Computed values

Compound, Symmetry, Method, Remark, Result
Ba6Re2ON6, R-3, DFT-r2SCAN, "metallic, and in good metals electrons carry most of the heat", ratio of bulk modulus to shear modulus 2.12; longitudinal sound velocity 3.80 km/s; transverse sound velocity 2.05 km/s; average elastic wave velocity vm 2.29 km/s; θD 242 K; glass limit of κ_lat 0.56 W/(m·K)
BiU3N4, P4/mmm, DFT-r2SCAN, -, unscreened intraband plasma energy 0.88 eV; minimum Drude plasma frequency over polarization directions 0.46 eV; lowest bulk plasmon energy 8.70 eV; percentage of solar radiation absorbed by an opaque slab 55 %; light transmittance τv of a 10 nm layer 31 %; width of the energy range where the principal components of Re ε differ in sign 0.00 eV